Simulation summary

With r2SCAN+rVV10, we obtain for a 3-atom W cluster on β-Si3N4(10-10) with 4.5 NH2 and 4.5 NH per nm² (lowest form found, unreacted with the surface) (remark: this method missed its lab check; may include a change of the surface itself; rests on an intact structure that is metastable against reacting with the surface) an energy gain per atom on clustering of isolated adatoms (positive if clustering is favourable) of 2.79 eV, a single-atom removal energy, referenced to an isolated adatom on the surface of 4.41 eV, a formation energy per metal atom (reference: bulk metal) of 4.51 eV and a per-atom atomization energy of the supported cluster, to free atoms and the bare surface of 3.84 eV.

Calculations on the initial uptake of HfCl4 after the inhibitor (dimethylamino)trimethylsilane (100 Pa; a layer with a one-molecule gap in each cell wherever it stays) on TiN(111), with a full layer of O in the places of the next N, and H on one O in three versus amorphous SiO2 with 4.1 OH per nm² (precursor at 10 Pa) with transition-state theory on optB88-vdW//r2SCAN+rVV10 (no better than guessing on published processes) (remark: r2SCAN+rVV10 missed its lab check on sticking probabilities; first steps on ideal surfaces, not a film's selectivity; one patch of a glass that a learned potential made; the slab has a lower form; this approach missed its lab check on selectivity; uptake on SiO2 may be too high; uptake on oxidised TiN is rough) yield a log₁₀ of the uptake selectivity ratio, oxidized TiN over SiO2, at 150 °C of 0.4 and a log₁₀ of the uptake selectivity ratio, oxidized TiN over SiO2, at 250 °C of 1.0.

With ωB97M-V//ωB97X-D3(BJ), we obtain for the gas-phase ion-pair formation e⁻ + Ga(NEt2)2 → Ga(NEt2)⁺ + NEt2⁻ + e⁻ (remark: not checked against measurements) a thermodynamic threshold energy at 0 K of 7.48 eV.

With B3LYP-D4/C-PCM with no outer waters, we obtain for aqueous [In(C3H4N2)2(H2O)4]³⁺ (octahedral, singlet, ligand bound by 2 ring N, protonated at ring N ×2; ligand, in any protonation state: pyrazole) an O–H bond length for the most positively charged H of 0.974 Å, an E_ZPE of 645.5 kJ/mol and a ligancy of In of 6.